ZrN [Fm-3m], in uniaxial strain normal to (111), lateral lattice held | PBEsol (remark: not checked against measurements; in r2SCAN an instability sets in before the peak) | ideal strength under uniaxial strain (first maximum of the true stress): 85.2 GPa | engineering strain at the peak of the tensile stress–strain curve: 45 %